Calculated properties

We ran DFT (r2SCAN) on HgAg2GeS4 (I-4) and found that its lowest optical phonon at the zone centre (negative if imaginary) is 16.93 cm⁻¹. When ordered ZnS0.4Se0.2Te0.4 (Cm) (+2% biaxial strain in (001), no Poisson relaxation) is calculated with DFT (PBEsol), the lowest optical phonon at the zone centre (negative if imaginary) is 51.36 cm⁻¹. We ran PET-MAD-S 1.6 (machine-learned potential) on Ag3CuSi2Se6 (P1) and found that its lowest optical phonon at the zone centre (negative if imaginary) is 20.66 cm⁻¹. When Cd4Zn2SeTe5 (P3m1) ((0001) plane strained biaxially by -3%) is calculated with DFT (r2SCAN), the lowest optical phonon at the zone centre (negative if imaginary) is 19.31 cm⁻¹. When Be2KBO3F2 (R32) is calculated with DFT (PBEsol), the lowest optical phonon at the zone centre (negative if imaginary) is 77.45 cm⁻¹, the mean lattice thermal conductivity at 300 K is 2.945 W/(m K), the lattice thermal conductivity across the c axis at 300 K is 4.004 W/(m K), the lattice thermal conductivity along the c axis at 300 K is 0.825 W/(m K) and the mean lattice thermal conductivity at 300 K with a single isotope of each element is 2.966 W/(m K). In the lab, it shows a thermal conductivity of 2.5 W/(m K) (single crystal). We ran DFT (PBEsol) on indium germanate (C2/m) (at a pressure of 12 GPa) and found that its lowest optical phonon at the zone centre (negative if imaginary) is -116.6 cm⁻¹, its mean electronic relative permittivity is 3.903 and its long-wavelength refractive index (mean over directions) is 1.976. When TiRhCoZn (F-43m) (at 20 GPa) is calculated with DFT (PBEsol), the lowest optical phonon at the zone centre (negative if imaginary) is 253.3 cm⁻¹. We ran PET-OMat-S (machine-learned potential) on Hg5Se4Te (R3m) and found that its lowest optical phonon at the zone centre (negative if imaginary) is 16.53 cm⁻¹. We ran HISS on IrNiCo2Zr2 (C2/m) and found that its lowest optical phonon at the zone centre (negative if imaginary) is 76.65 cm⁻¹. When ordered Mg0.25Cd0.25Zn0.5Se0.5S0.5 (C2) is calculated with HISS, the lowest optical phonon at the zone centre (negative if imaginary) is 72.47 cm⁻¹. When In3PtPd2 (P-3m1) is calculated with BEEF-vdW, the lowest optical phonon at the zone centre (negative if imaginary) is 44.39 cm⁻¹. When CrY2N (R-3m) ((0001) plane strained biaxially by +3%) is calculated with SevenNet-l3i5 (machine-learned potential), the lowest optical phonon at the zone centre (negative if imaginary) is 98.50 cm⁻¹. We ran DFT (r2SCAN) on Zn2SnTe2Se2 (P2) (at 2 GPa) and found that its lowest optical phonon at the zone centre (negative if imaginary) is 53.02 cm⁻¹. We ran DFT (r2SCAN) on Sn5Ge4C3 (P3m1) and found that its lowest optical phonon at the zone centre (negative if imaginary) is -30.57 cm⁻¹. When AuKTe2 (P4/mbm) (lattice fixed to that of KAuSe2) is calculated with PET-OMat-S (machine-learned potential), the lowest optical phonon at the zone centre (negative if imaginary) is 19.30 cm⁻¹. When ordered In0.2Al0.8N (R3m) is calculated with DFT (r2SCAN), the lowest optical phonon at the zone centre (negative if imaginary) is 83.06 cm⁻¹, the mean lattice thermal conductivity at 300 K is 89.34 W/(m K), the lattice thermal conductivity across the c axis at 300 K is 121.1 W/(m K) and the mean lattice thermal conductivity at 300 K with a single isotope of each element is 89.71 W/(m K). We ran PET-MAD-S 1.6 (machine-learned potential) on GeSi3 (P-6m2) (on the lattice of SnSi3) and found that its lowest optical phonon at the zone centre (negative if imaginary) is 75.06 cm⁻¹. When WTa2GeSi5 (C2) is calculated with DFT (PBEsol), the lowest optical phonon at the zone centre (negative if imaginary) is 116.3 cm⁻¹, the electron-phonon coupling constant λ is 0.285 and the electrons' mean free path at 300 K is 10.06 nm. We ran DFT (LDA) on YSi2 (P6/mmm) and found that its lowest optical phonon at the zone centre (negative if imaginary) is 136.4 cm⁻¹. We ran DFT (PBEsol) on ordered AlP0.25As0.75 (R3m) ((0001) plane strained biaxially by -1%) and found that its lowest optical phonon at the zone centre (negative if imaginary) is 57.95 cm⁻¹, its mean lattice thermal conductivity at 300 K is 44.30 W/(m K), its lattice thermal conductivity across the c axis at 300 K is 48.30 W/(m K) and its mean lattice thermal conductivity at 300 K with a single isotope of each element is 44.30 W/(m K). When GaInTe3 (Cmc2_1) (+4.5% uniaxial deformation along [100]) is calculated with PET-MAD-S 1.6+D3(BJ) (machine-learned potential), the lowest optical phonon at the zone centre (negative if imaginary) is 19.92 cm⁻¹. When Co2ZnTi3 (P4/mmm) is calculated with hybrid DFT (HSE06), the lowest optical phonon at the zone centre (negative if imaginary) is 71.81 cm⁻¹. We ran SevenNet-0 (machine-learned potential) on Ni3Ga2Zn (P-3m1) and found that its lowest optical phonon at the zone centre (negative if imaginary) is 84.16 cm⁻¹. We ran DFT (LDA) on Mn2B2Si (Cmmm) and found that its lowest optical phonon at the zone centre (negative if imaginary) is 189.8 cm⁻¹.